Calculated properties

Compound & Symmetry & System & Theory & Result & expt. \\
\hline
Sr2Ir4InGe3 & C222 & - & r2SCAN & DOS near E_F (about ±0.4 eV) 0.416 states/eV per atom & - \\
1T-NbSe₂ & - & - & GFN1-xTB (tight binding) & DOS near E_F (about ±0.4 eV) 1.032 states/eV per atom & - \\
MoB₃ & R3̄m & - & v2-sregTM & DOS near E_F (about ±0.4 eV) 0.116 states/eV per atom & - \\
ThSi2-type YSi₂ & - & point defect Ta_Y, Ta doping level: 25% & r2SCAN & DOS near E_F (about ±0.4 eV) 0.346 states/eV per atom & - \\
MgLaPdSi2 & I-4m2 & - & HSE06 & DOS near E_F (about ±0.4 eV) 0.211 states/eV per atom & - \\
CaY2HfP4 & P2/m & - & rev-vdW-DF2 & DOS near E_F (about ±0.4 eV) 0.165 states/eV per atom & - \\
Fe₃O₄ & Amm2 & - & v2-sregTM & DOS near E_F (about ±0.4 eV) 0.395 states/eV per atom; maximum site-projected spin moment 3.721 μB & Fe3O4 (Fd-3m): ordered moment = 3.82 μB (single crystal, for Fe, 298 K, A (tetrahedral) site, 1.2% Ti, room temperature uncertain) \\
La4PS3 & I4/mmm & - & vdW-DF3-opt1 & DOS near E_F (about ±0.4 eV) 0.458 states/eV per atom & - \\
Sc₄AsSb₃ & Cmmm & point defect Bi_As, 1 of 4 replaced & PBEsol & DOS near E_F (about ±0.4 eV) 0.220 states/eV per atom & - \\
Sc₃YSb₄ & Cmmm & point defect Zr_Sc (site 1 of 2), 1 of 12 replaced & N12 & DOS near E_F (about ±0.4 eV) 0.258 states/eV per atom & - \\
Ca2Ir4InGe3 & C222 & Ga substituting for Ge (5-fold site), 1 in 9 & r2SCAN & DOS near E_F (about ±0.4 eV) 0.382 states/eV per atom & - \\
Pt₂SrBa₃O₉ & P3̄m1 & point defect Cs_Ba (9-fold site), 1 of 6 replaced & vdW-DF-cx & DOS near E_F (about ±0.4 eV) 0.683 states/eV per atom & - \\